Computed values

Formula, System, Functional, Remark, Transition-state energy relative to the gas-phase reactant [eV]
"loss of one H atom from adsorbed (CH3)3CNH2 to the Ru(0001) surface, leaving CH3C(CH2)(CH3)NH2* and H*, at a CO precoverage of 7.9 per nm²", cell cross-section 1.02 nm^2, optB88-vdW//rev-vdW-DF2, the same calculation in rev-vdW-DF2 missed its lab check on clean surfaces' barriers; any barrier to entering the layer is left out, -1.09
reaction N2H4* → NH2NH* + H* on Mo(110) with 1.1 toluene per nm² preadsorbed, cell cross-section 1.75 nm^2, optB88-vdW//rev-vdW-DF2, the same calculation in rev-vdW-DF2 missed its lab check on clean surfaces' barriers; any barrier to entering the layer is left out, -0.97